## monoclinic ordered AgInTe1.875Se0.125 (C2)
HSEsol results
volume: 32.4 Å³ per atom

## trigonal NaGdHgF6 (P3)
r²SCAN results
volume: 12.7 Å³ per atom